DFT results

| formula | system | method | remark | second-order elastic constant C44 [GPa] | second-order elastic constant C55 [GPa] | second-order elastic constant C66 [GPa] |
|---|---|---|---|---|---|---|
| polar orthorhombic ZrO2 (space group 29) with cation-site Gd at 12.5% and compensating O vacancies on 3.12% of the O sublattice | (111) film at 0% biaxial strain, one quasi-random Zr28Gd4O62 cell, single domain, axis 1 the long one and 3 along the polarization as counted from fluorite | DFT-LDA | not checked against measurements; a more distorted form of the stress-free polar phase is lower | 64 | 63 | 96 |
| polar orthorhombic HfO2 (space group 29) with cation-site La at 6.25% and compensating O vacancies on 1.56% of the O sublattice | (111) film at +1% biaxial strain, one quasi-random Hf30La2O63 cell, single domain, axis 1 the long one and 3 along the polarization as counted from fluorite | r2SCAN meta-GGA | not checked against measurements | 86 | 68 | 107 |
| polar orthorhombic (Pca21) Hf0.5Zr0.5O2 with N on 1.56% of the anion sites and F on 1.56% of the anion sites | stress-free, one quasi-random Hf16Zr16O62NF cell, single domain, axis 1 the long one and 3 along the polarization as counted from fluorite | r2SCAN+rVV10 | not checked against measurements | 92 | 93 | 132 |
| polar orthorhombic (Pca21) HfO2 | (101) film at +3% biaxial strain, single domain, axis 1 the long one and 3 along the polarization as counted from fluorite | r2SCAN+rVV10 | not checked against measurements | 83 | 50 | 108 |
| Hf0.5Zr0.5O2:(Lu,Nb) in the polar Pca2₁ phase, on 12.5% and 12.5% of cation sites respectively | stress-free, one quasi-random Hf12Zr12Lu4Nb4O64 cell, single domain, axis 1 the long one and 3 along the polarization as counted from fluorite | r2SCAN meta-GGA | not checked against measurements | 86 | 79 | 120 |
| polar orthorhombic Hf0.5Zr0.5O2 (space group 29) with cation-site Gd at 6.25% and compensating O vacancies on 1.56% of the O sublattice | (001) film at +2% biaxial strain, one quasi-random Hf15Zr15Gd2O63 cell, single domain, axis 1 the long one and 3 along the polarization as counted from fluorite | DFT-LDA | not checked against measurements | 82 | 72 | 103 |
| polar orthorhombic ZrO2 (space group 29) with cation-site Sr at 3.12% and compensating O vacancies on 1.56% of the O sublattice | (001) film at -2% biaxial strain, one quasi-random Zr31SrO63 cell, single domain, axis 1 the long one and 3 along the polarization as counted from fluorite | DFT-LDA | not checked against measurements | 86 | 93 | 130 |
| polar orthorhombic (Pca21) Hf0.5Zr0.5O2 with Gd on 3.12% of the cation sites and Ta on 3.12% of the cation sites | stress-free, one quasi-random Hf15Zr15GdTaO64 cell, single domain, axis 1 the long one and 3 along the polarization as counted from fluorite | DFT (PBEsol) | not checked against measurements | 85 | 86 | 125 |